{"compound": "WSe₂(0001) (P6₃/mmc) on a MgH₂(110) (P4₂/mnm) substrate", "method": "r²SCAN+rVV10", "work of separation [J/m²]": 0.273, "shortest distance across [Å]": 2.88, "interface dipole [eV]": -0.0619}
{"compound": "Fm-3m CaF2(110) on Fm-3m AgCl(110), fit 3", "method": "r²SCAN+rVV10", "work of separation [J/m²]": 0.742, "shortest distance across [Å]": 2.42, "interface dipole [eV]": -2.48}